Computed values

## Ba2P2Se6 [R-3]
r2SCAN+rVV10 results
d_NN(P–Se): 2.17 Å
d_NN(Ba–Se): 3.37 Å